First-principles data

Calculations on trigonal HgPbSeTe (space group P3m1) with PBE yield a mean atomic volume of 38.8 Å3/atom.